| crystal | space group | case | functional | remark | net spin moment of the cell [μB] | largest spin moment on one atom [μB] |
|---|---|---|---|---|---|---|
| Ba₂CrNbO₆ | Fm-3m | Zn substitutional on Cr, 1 in 4 | mBEEF | not the ground state | 8 | 2.630 |